Simulation summary

aluminum nitride, substitutional Mn impurity at the Al site (MnAl), charge +1, spin 3/2, about Cs symmetry, nucleus: Al with 4 N at 1.87 to 1.94 Å, 3.13 Å from the atom with the most spin | HSE06 | quadrupole coupling constant C<sub>Q</sub>(²⁷Al): 4.90 MHz | EFG asymmetry (V<sub>xx</sub> − V<sub>yy</sub>)/V<sub>zz</sub>: 0.56 | N↑ − N↓ in the atom's Voronoi cell: 0.006 electrons | net s-electron spin within the atom's projector augmented-wave sphere: 0.002 electrons | local p-channel spin population (PAW-sphere projection): 0.003 electrons